First-principles data

[r2SCAN+rVV10] amorphous Hf0.55Y0.45O1.041N0.49 (remark: a learned potential made the glass): density = 7.619 g/cm³, E = 138 GPa, average coordination number of the cations = 5.95, avg. bond length = 2.212 Å, formation energy relative to the pure elements = -3.10 eV/atom